Task: estimate the r²SCAN result for TmB2C2 [P4/mbm].
Answer: formation energy -0.53 eV atom⁻¹

Q: What does r²SCAN give for CaThV2O8 [I-4m2, #119]?
A: The cell volume per atom is 14.2 Å3/atom.